DFT results

## TiFeAs (F-43m)
DFT (r2SCAN) results
computed bandgap energy: 0.0 eV

## Cd2CoO4 (Fddd)
r2SCAN+U results
maximum local magnetic moment: 2.98 μ_B
magnetic polarization J: 0.00 T
min(E_non-FM) − EFM: -45 meV per magnetic atom

## thortveitite-type lutetium disilicate
DFT (r2SCAN) results
theoretical density: 6.20 g cm⁻³
ΔE vs. competing phases: -27 meV/atom
cohesive energy: 6.89 eV per atom
expt.: density = 6.23 g/cm³ (thortveitite type, monoclinic)

## NaTaS3 (C2/m)
DFT (r2SCAN) results
theoretical density: 4.36 g cm⁻³
ΔE vs. competing phases: 14 meV/atom
cohesive energy: 4.78 eV per atom

## Pr3Au3Bi4 (I-43d)
DFT (PBE) results
volume: 28 Å³ per atom

## K2BaMgSb2 (Pmc2_1)
hybrid DFT (HSE06) results
computed bandgap energy: 1.1 eV

## Cs7Fe3O8 (P1)
r2SCAN+rVV10 results
maximum local magnetic moment: 3.55 μ_B
magnetic polarization J: 0.14 T
min(E_non-FM) − EFM: -177 meV per magnetic atom

## HgPdF6 (R-3m)
DFT (LDA) results
net magnetization: 0.0 μB/atom

## ThIr2Si2 (P4/nmm)
DFT (r2SCAN) results
volume: 17 Å³ per atom

## CePdF6 (Fm-3m)
DFT (r2SCAN) results
remark: the magnetic order is undecided
maximum local magnetic moment: 1.38 μ_B
magnetic polarization J: 0.15 T
min(E_non-FM) − EFM: 0.0 meV per magnetic atom

## KNa2BrF2 (P4/mmm)
DFT (r2SCAN) results
volume: 20 Å³ per atom

## Re4Os5Pd (Cm), NSP calculation
DFT (r2SCAN) results
ΔHf: 0.0 eV per atom

## MgIr2Ga4 (P4/mmm)
DFT (r2SCAN) results
net magnetization: 0.0 μB/atom

## calcium dicarbide (R-3m)
DFT (r2SCAN) results
theoretical density: 2.10 g cm⁻³
cohesive energy: 5.86 eV per atom
expt.: CaC2 (C11 tetragonal, I4/mmm): density = 2.22 g/cm³

## double perovskite barium nickel tungstate
r2SCAN+rVV10 results
maximum local magnetic moment: 1.67 μ_B
magnetic polarization J: 0.00 T
min(E_non-FM) − EFM: -22 meV per magnetic atom
expt.: ordered moment = 2.3 μB (perovskite, for Ni, neutron diffraction)

## Ca5Pt2Cd (I4/mcm)
DFT (r2SCAN) results
computed bandgap energy: 0.0 eV

## ZrNb2Fe3C (I4_1/amd)
DFT (r2SCAN) results
volume: 14 Å³ per atom

## matlockite-type strontium chloride fluoride (P4/nmm)
HSE06+D3 results
net magnetization: 0.0 μB/atom

## Hf2OSeS2 (Pmm2)
hybrid DFT (HSE06) results
computed bandgap energy: 1.5 eV

## NaEuO2 (I4_1/amd)
the free ion's multiplets results
μ_eff (free f ion, 300 K): 3.1 μ_B

## EuNi5P3 (Cmcm)
DFT (PBE) results
volume: 13 Å³ per atom

## Cs3MgCl5 (I4/mcm)
DFT (PBE) results
net magnetization: 0.0 μB/atom

## LiTl9Mn3F24 (R3m)
r2SCAN+U results
ΔHf: -2.3 eV per atom

## GdPdAs (P6_3mc)
DFT (r2SCAN) results
remark: the magnetic order is undecided
net magnetization: 2.3 μB/atom